First-principles data

When Gd on In's site in zinc-blende InAs (F-43m) (neutral) is calculated with DFT-PBEsol (remark: the host's gap nearly or wholly closes in this functional), the on-site force constant of Gd (in any direction) is 8.9 eV/Å².